[LAK on r²SCAN geometries] low-density amorphous InGaZnO4 (5.24 g/cm³), O atom (bonded to 2 Ga and 1 Zn; 2.56 Å from the defect) at interstitial H (charge -1; as H on metal; nearest metals Ga at 1.5 Å, Ga at 2.8 Å, Zn at 3.0 Å, Ga at 3.1 Å and Zn at 3.7 Å) (remark: such values missed their lab check; a learned potential made the glass; usually not the lowest form at this charge): quadrupole coupling C_Q of ¹⁷O = 4.70 MHz